Calculated properties

Calculations on Pca2₁ HfO₂ with Sr on 3.12% and W on 3.12% of the cation sites (no applied stress, random alloy modelled by one Hf₃₀SrWO₆₄ SQS, single-domain, axis convention: 1 the longest axis, 3 parallel to P on the fluorite-referenced branch) with PBEsol (remark: not checked against measurements) yield a piezoelectric constant e33 of -1.42 C/m², a piezoelectric constant e31 of -1.97 C/m², a piezoelectric constant e32 of -1.47 C/m², a piezoelectric constant e15 of -0.26 C/m² and a piezoelectric constant e24 of 0.70 C/m².
Calculations on wurtzite GaN co-doped with Mg (16.7% of cation sites) and Ti (16.7% of cation sites) ((0001) film, +2% biaxial strain, one Ga₃₂Mg₈Ti₈N₄₈ SQS, single-domain) with PBEsol (remark: not checked against measurements) yield a piezoelectric constant e33 of 1.63 C/m², a piezoelectric constant e31 of -0.28 C/m², a piezoelectric constant e15 of -0.13 C/m² and a piezoelectric constant e31,f of a clamped film of -0.98 C/m².
With r2SCAN+rVV10, we obtain for wurtzite GaN co-doped with Be (25% of cation sites) and Zr (25% of cation sites) (σ = 0, monodomain, single SQS configuration, Ga₂₄Be₁₂Zr₁₂N₄₈) (remark: not checked against measurements) a piezoelectric constant e33 of 1.70 C/m², a piezoelectric constant e31 of -0.34 C/m², a piezoelectric constant e15 of -0.12 C/m² and a piezoelectric constant e31,f of a clamped film of -1.10 C/m².
Calculations on polar orthorhombic Hf₀.₂₅Zr₀.₇₅O₂ (space group 29) with a cation-site Ti fraction of 3.12% (no applied stress, random alloy modelled by one Zr₂₄Hf₇TiO₆₄ SQS, single-domain, axis convention: 1 the longest axis, 3 parallel to P on the fluorite-referenced branch) with r2SCAN+rVV10 (remark: not checked against measurements) yield a piezoelectric constant e33 of -1.76 C/m², a piezoelectric constant e31 of -2.09 C/m², a piezoelectric constant e32 of -2.03 C/m², a piezoelectric constant e15 of -0.35 C/m² and a piezoelectric constant e24 of 0.70 C/m².
Calculations on Pca2₁ ZrO₂ with La on 12.5% and Mo on 6.25% of the cation sites (no applied stress, random alloy modelled by one Zr₂₆La₄Mo₂O₆₄ SQS, single-domain, axis convention: 1 the longest axis, 3 parallel to P on the fluorite-referenced branch) with r2SCAN+rVV10 (remark: not checked against measurements) yield a piezoelectric constant e33 of -2.16 C/m², a piezoelectric constant e31 of -2.32 C/m², a piezoelectric constant e32 of -1.67 C/m², a piezoelectric constant e15 of -0.18 C/m² and a piezoelectric constant e24 of 0.76 C/m².
With HSE06, we obtain for polar orthorhombic (Pca21) HfO2 with Y on 3.12% of the cation sites and H on 1.56% of the anion sites (stress-free, one quasi-random Hf31YO63H cell, single domain, axis 1 the long one and 3 along the polarization as counted from fluorite) (remark: not checked against measurements) a piezoelectric constant e33 of -1.25 C/m², a piezoelectric constant e31 of -1.77 C/m², a piezoelectric constant e32 of -1.37 C/m², a piezoelectric constant e15 of -0.29 C/m² and a piezoelectric constant e24 of 0.52 C/m².
Calculations on polar orthorhombic (Pca21) Hf0.5Zr0.5O2 with Na on 6.25% of the cation sites and compensating vacancies on 4.69% of the O sites (stress-free, one quasi-random Hf15Zr15Na2O61 cell, single domain, axis 1 the long one and 3 along the polarization as counted from fluorite) with r2SCAN+rVV10 (remark: not checked against measurements) yield a piezoelectric constant e33 of -0.56 C/m², a piezoelectric constant e31 of 1.24 C/m², a piezoelectric constant e32 of -1.56 C/m², a piezoelectric constant e15 of 0.26 C/m² and a piezoelectric constant e24 of 0.72 C/m².
With HSE06, we obtain for wurtzite AlN with Mg and Hf substituting for 25% and 25% of all cations, respectively, and successively filling neighboring (0001) planes (variable-cell relaxation to zero stress, Al₂₄Mg₁₂Hf₁₂N₄₈ supercell, single-domain state) (remark: not checked against measurements) a piezoelectric constant e33 of 1.51 C/m², a piezoelectric constant e31 of -0.50 C/m², a piezoelectric constant e15 of -0.40 C/m² and a piezoelectric constant e31,f of a clamped film of -1.25 C/m².
Calculations on wurtzite GaN co-doped with Mg (37.5% of cation sites) and Mo (12.5% of cation sites) (σ = 0, monodomain, single SQS configuration, Ga₂₄Mg₁₈Mo₆N₄₈) with HSE06 (remark: not checked against measurements) yield a piezoelectric constant e33 of 1.19 C/m², a piezoelectric constant e31 of -0.28 C/m², a piezoelectric constant e15 of -0.20 C/m² and a piezoelectric constant e31,f of a clamped film of -0.78 C/m².
With HSE06, we obtain for silicon-doped wurtzite Zn₀.₆₇Mg₀.₃₃O (2.08% of the cation sites) with 2.08% compensating cation vacancies (σ = 0, monodomain, single SQS configuration, Zn₃₀Mg₁₆SiO₄₈) (remark: not checked against measurements) a piezoelectric constant e33 of 1.35 C/m², a piezoelectric constant e31 of -0.56 C/m², a piezoelectric constant e15 of -0.40 C/m² and a piezoelectric constant e31,f of a clamped film of -1.23 C/m².
Calculations on polar orthorhombic (Pca21) HfO₂ with La on 12.5% of the cation sites and F on 6.25% of the anion sites (no applied stress, random alloy modelled by one Hf₂₈La₄O₆₀F₄ SQS, single-domain, axis convention: 1 the longest axis, 3 parallel to P on the fluorite-referenced branch) with HSE06 (remark: not checked against measurements) yield a piezoelectric constant e33 of -1.14 C/m², a piezoelectric constant e31 of -2.05 C/m², a piezoelectric constant e32 of -1.21 C/m², a piezoelectric constant e15 of -0.34 C/m² and a piezoelectric constant e24 of 0.45 C/m².
With LDA, we obtain for polar orthorhombic ZrO₂ (space group 29) with cation-site Sc at 12.5% and compensating O vacancies on 3.12% of the O sublattice (film orientation (001), biaxial strain +2%, alloy model: one Zr₂₈Sc₄O₆₂ SQS, domain state: single, tensor axes: 1 = long axis, 3 = P direction from the fluorite reference) (remark: not checked against measurements) a piezoelectric constant e33 of -1.50 C/m², a piezoelectric constant e31 of -0.15 C/m², a piezoelectric constant e32 of -1.17 C/m², a piezoelectric constant e15 of -0.09 C/m² and a piezoelectric constant e24 of 0.68 C/m².